Computed values

With DFT (r2SCAN), we obtain for MgAl2O4 spinel a Raman scattering efficiency dS/dΩ summed over all modes of 17 ×10⁻⁹ per cm per sr.